Calculated properties

| Crystal | Theory | Remark | Ea relative to separately adsorbed reactants [eV] |
|---|---|---|---|
| the reaction Ru(CH2CHCHCH2)* + O* → Ru(CH2CHCHCH)* + OH* on Ru(10-11) | rev-vdW-DF2 | this method missed its lab check | 1.37 |